Simulation summary

With DFT-HSE06, we obtain for Cs2AgI [P4/mmm, tetragonal] a mean atomic volume of 49.5 A^3/atom.
With MACE-MPA-0 (machine-learned potential), we obtain for Zr2OS [P63/mmc, hexagonal] a mean atomic volume of 15.7 A^3/atom.
With DFT-r2SCAN, we obtain for NiAu2Ga [Pmmm, orthorhombic] a mean atomic volume of 15.2 A^3/atom.
Calculations on MgNi2Si2 [I4/mmm] with DFT-PBEsol yield a mean atomic volume of 13.8 A^3/atom.